compound; symmetry; functional; remark; maximum zone-center phonon frequency (no LO-TO splitting) [cm^-1]
trigonal Mg3Hg2ZnSe6; P3m1; PBEsol; without LO-TO splitting; 315
trigonal HfPtS2Se2; P-3m1; HSE06+D3(BJ); without LO-TO splitting; 332